Simulation summary

SevenNet-l3i5 (machine-learned potential) gives Ba2Zn2OSe2F2 (I4/mmm) an enthalpy of formation of -2.13 eV atom⁻¹. DFT (r2SCAN) gives Ta3Mo2Co (P4/mmm) an enthalpy of formation of -0.12 eV atom⁻¹. PBEsol+D3(BJ) gives Ag2HgBr2I2 (P1) (remark: doubtful: it includes the strain energy of another functional's geometry) an enthalpy of formation of -0.48 eV atom⁻¹. PET-OMat-S (machine-learned potential) gives B19 CdAu (Pmma) an enthalpy of formation of -0.18 eV atom⁻¹. When CdAu (phase not stated) is measured, the formation enthalpy is -9.28 kcal/mol (298.15 K). DFT (LDA) gives BaSeS (Cmcm) an enthalpy of formation of -1.56 eV atom⁻¹. PET-MAD-S 1.6 (machine-learned potential) predicts that Mg6SiAl (P4/mmm) has an enthalpy of formation of 0.01 eV atom⁻¹. hybrid DFT (HSE06) predicts that InGa3P2Bi2 (P-4m2) (remark: doubtful: it includes the strain energy of another functional's geometry) has an enthalpy of formation of -0.13 eV atom⁻¹. DFT (LDA) gives TiW5Si4 (P4/mmm) (remark: doubtful: it includes the strain energy of another functional's geometry) an enthalpy of formation of 0.00 eV atom⁻¹. DFT-PBEsol predicts that Pt5Ni (P4/mmm) has an enthalpy of formation of -0.03 eV atom⁻¹. DFT-PBEsol predicts that Sc3GaO (Pmmm) has an enthalpy of formation of -1.52 eV atom⁻¹. hybrid DFT (HSE06) predicts that Sn2GeSi6C (Cm) has an enthalpy of formation of 0.32 eV atom⁻¹. mBEEF predicts that CdHg2ZnTe4 (Pmm2) has an enthalpy of formation of -0.38 eV atom⁻¹. DFT (r2SCAN) predicts that SrPtNi (Imma) has an enthalpy of formation of -0.50 eV atom⁻¹. SCAN+rVV10 predicts that ZrTaZn4 (F-43m) (remark: doubtful: it includes the strain energy of another functional's geometry) has an enthalpy of formation of -0.23 eV atom⁻¹. hybrid DFT (HSE06) predicts that Be2Cd3S3Te2 (R3m) has an enthalpy of formation of -0.61 eV atom⁻¹. MACE-MPA-0 (machine-learned potential) gives MnCoIrSn (Pmmm) an enthalpy of formation of -0.09 eV atom⁻¹. vdW-DF-cx gives Zr3Ta6BC2 (C2/m) (remark: doubtful: it includes the strain energy of another functional's geometry) an enthalpy of formation of -0.37 eV atom⁻¹. SevenNet-l3i5 (machine-learned potential) gives ZrPtZnIn (F-43m) an enthalpy of formation of -0.54 eV atom⁻¹. MACE-MPA-0 (machine-learned potential) gives Hf2TiZrN4 (P2/m) an enthalpy of formation of -1.77 eV atom⁻¹. PET-OMAD-S (machine-learned potential) predicts that MgCd2HgS2Se2 (Pm) has an enthalpy of formation of -0.67 eV atom⁻¹. DFT (r2SCAN) predicts that Ir2PdPtO8 (Immm) has an enthalpy of formation of -0.72 eV atom⁻¹. DFT-PBEsol predicts that Mo2N (Pmmn) has an enthalpy of formation of -0.42 eV atom⁻¹. When Mo2N (phase not stated) is measured, the formation enthalpy is -19.5 kcal/mol (298.15 K, combustion calorimetry). DFT-PBEsol gives Fe2CoSn3 (Cmmm) an enthalpy of formation of -0.07 eV atom⁻¹. vdW-DF-C09 gives GaAl2P2As (Imm2) (remark: doubtful: it includes the strain energy of another functional's geometry) an enthalpy of formation of -0.48 eV atom⁻¹.